Calculated properties

HSE06 hybrid DFT predicts that lanthanum-substituted tetragonal ZrO2 (P42/nmc) with a cation doping level of 6.25%, a compensating vacancy concentration of 1.56% of O sites and sequential dopant filling of adjacent cation layers parallel to (010) of the ferroelectric phase (σ = 0, Zr30La2O63 supercell) (remark: the same calculation in r2SCAN+rVV10 missed its lab check; the tetragonal cell is distorted, and is tetragonal only on average) has a mean static permittivity (at fixed strain) of 46.0, a lowest principal static permittivity (at fixed strain) of 22.9, a middle principal static permittivity (at fixed strain) of 48.5 and a highest principal static permittivity (at fixed strain) of 66.6. PBE0-D3(BJ) gives the gas-phase reaction WCl4(OiPr)2 → WCl3(OiPr)2 + Cl (remark: the functionals disagree widely) a bond dissociation enthalpy at 298 K of 258.6 kJ/mol and a reaction entropy at 298 K and 1 bar of 159 J/(mol K). r2SCAN+rVV10 predicts that a Si atom (in C3H9Si; bonded to 3 C, and to O of the surface) of reacted SiMe3Cl (split into C3H9Si (on O) and Cl (on Hf)) on bare monoclinic HfO2(001) (coverage 0.95 per nm²) (remark: the surface is metastable, as it has a lower form; other products may be lower) has a shortest bond length Si-C of 1.86 Å, a longest bond length Si-C of 1.87 Å, a bond length Si-O (to the surface) of 1.70 Å and a height above the adsorbate-free surface's top heavy atom of 1.8 Å. rev-vdW-DF2 predicts that a single W adatom on a free monolayer of MoS2, with one top S in 16 missing (adsorbed without reacting with the surface) (remark: the same calculation in r2SCAN+rVV10 missed its lab check) has a binding energy against the free atom (positive if bound) of 5.15 eV. DFT (PBEsol) gives polar orthorhombic (Pca21) Hf0.5Zr0.5O2 with Ge on 6.25% of the cation sites and Ti on 6.25% of the cation sites (stress-free, one quasi-random Hf14Zr14Ge2Ti2O64 cell, single domain, axis 1 the long one and 3 along the polarization as counted from fluorite) (remark: not checked against measurements) an elastic constant C44 of 77 GPa, an elastic constant C55 of 57 GPa and an elastic constant C66 of 103 GPa. RPBE on r2SCAN geometries predicts that interstitial W in amorphous TiN (seeded in the largest open-volume sites and relaxed, site-averaged) (remark: the same calculation in r2SCAN missed its lab check; a learned potential made the glass; the glass settled further at some sites; single hops understate the barrier to diffusion) has a barrier of the easiest single hop of 2.02 eV and a solution energy at the easiest hop's saddle (against bulk W) of 3.58 eV. r2SCAN meta-GGA predicts that an O atom (bonded to 3 In at 2.11 to 2.21 Å) in am-In2O3 (no defects, quench #1) (remark: such values missed their lab check; a learned potential made the glass) has a quadrupole coupling C_Q of ¹⁷O of 4.94 MHz and a field-gradient asymmetry η of 0.50. optB88-vdW//r2SCAN+rVV10 predicts that a full inhibitor layer of aniline (bound by aniline + OH* → C6H6N* + H2O) on hydroxylated wurtzite ZnO(0001) (5.6 bridging OH/nm²) (1.44 nm² supercell, coverage of 4.9 molecules/nm²) (remark: r2SCAN+rVV10 missed its lab check on layers' densities and losses; the full layer is unfavourable at 200 °C and 100 Pa) has a mean reaction energy per molecule of -0.03 eV and a reaction energy of putting back the most weakly held molecule of 0.36 eV. rev-vdW-DF2 predicts that CH2CHCH2 adsorbed on Ir(211) (surface cell area 1.09 nm²) has a work function (3.7 per nm²) of 4.09 eV, a mean Bader charge per adsorbate (3.7 per nm²) of -0.17 e, a work function (4.6 per nm²) of 3.96 eV, a mean Bader charge per adsorbate (4.6 per nm²) of -0.19 e, a work function (5.5 per nm²) of 4.02 eV and a mean Bader charge per adsorbate (5.5 per nm²) of -0.20 e. r2SCAN+rVV10 gives the reaction Ni* + 2 F* + 2 CH4(g) → Ni vacancy + Ni(CH3)2(g) + 2 HF(g) at a top Ni atom (originally bonded to 5 F) on NiF2(110) slab (1.20 nm² surface cell) (remark: this method missed its lab check on which materials etch; another spin state is close in energy) an overall reaction energy per atom removed of 8.14 eV. r2SCAN ΔSCF on r2SCAN+rVV10 geometries gives a Br atom (in HBr; bonded to H; accepting an H bond from O) of reacted HBr (split into Br (with no bond to the surface) and H (on O)) on Si(100)-(2×1), with one OH and one H on each dimer, and every OH on the same side of the row (coverage 0.85 per nm²) (remark: not checked against measurements; other products may be lower) a core-level Br 3d5/2 binding-energy shift (relative to Br bonded to H in gaseous HBr) of -4.56 eV, an initial-state part of the Br 3d5/2 shift (relative to Br bonded to H in gaseous HBr) of -1.97 eV and a final-state (screening) part of the Br 3d5/2 shift (relative to Br bonded to H in gaseous HBr) of -2.59 eV. PBE0-D3(BJ) on r2SCAN+rVV10 geometries gives the reaction As-As + H2O → As-OH + H-As of one molecule with one As-As bond in As2Se3 in non-crystalline form (at one 2.57 Å bond picked as typical, with the attacked As bonded to 2 Se and 1 As, and the leaving As to 2 Se and 1 As at angles of 96° and 97° to the bond) (remark: barely checked against measurements; a learned potential made the glass; probably about 0.2 eV too low, to judge by coupled cluster on molecules; the highest of 2 saddles; a higher saddle may lie on the way) a transition-state energy (relative to the free gas and the empty glass) of 2.12 eV and an activation barrier (from the molecule's lowest state beside the bond) of 2.38 eV. DFT (PBEsol) predicts that Sn substituting for Al at the Σ5 (310)[001] symmetric tilt grain boundary in CsCl-type NiAl (one solute atom per 0.78 nm²) (remark: not checked against measurements) has a Rice-Wang change in the work of separation per solute atom (negative if embrittling) (solute left where the cleavage finds it) of -0.42 eV. r2SCAN + spin-orbit coupling predicts that α-molybdenum disilicide (remark: not checked against measurements) has a product ρλ of resistivity and mean free path (constant mean free path, along a) of 65.0 ×10⁻¹⁶ Ω m², a product ρλ of resistivity and mean free path (constant mean free path, along c) of 50.1 ×10⁻¹⁶ Ω m² and a product ρλ of resistivity and mean free path (constant mean free path, averaged over directions) of 59.1 ×10⁻¹⁶ Ω m². transition-state theory with Eckart tunneling on ωB97M-V//ωB97X-D3(BJ) gives the gas-phase ligand exchange WH2Cp2 + Zn(C2H5)2 → WH(C2H5)Cp2 + ZnH(C2H5) (remark: not checked against measurements; part of the path wasn't followed, so the barrier may be higher) a log10 of the rate constant in cm³ molecule⁻¹ s⁻¹ (100 °C, high-pressure limit) of -34.1, a log10 of the rate constant in cm³ molecule⁻¹ s⁻¹ (200 °C, high-pressure limit) of -30.3, a log10 of the rate constant in cm³ molecule⁻¹ s⁻¹ (300 °C, high-pressure limit) of -27.8 and a log10 of the rate constant in cm³ molecule⁻¹ s⁻¹ (400 °C, high-pressure limit) of -26.0. ωB97M-V/SMD//B3LYP-D4 with no outer waters predicts that the aqueous conversion of [Ge(C6H6O7)(OH)2(H2O)] (trigonal bipyramidal, singlet, ligand bound by 1 alcohol O and 1 carboxyl O, protonated at carboxyl O ×2) to [Ge(C6H6O7)(OH)2] (tetrahedral, singlet, ligand bound by 1 alcohol O and 1 carboxyl O, protonated at carboxyl O ×2) (balanced by liquid water; ligand, in any protonation state: citrate) (remark: not checked against measurements) has a standard Gibbs energy change at 25 °C of -1.7 kJ/mol.